trigonal Ca6LaN2(0001) slab in No. 164 by r2SCAN+rVV10 => surface energy 0.54 J/m2
hexagonal YCu4Zn in No. 187, spin-orbit: if heavy by r2SCAN => resistivity at 300 K of a square wire 8 nm wide in r2SCAN, with any correction for spin-orbit coupling 18.1 μΩ cm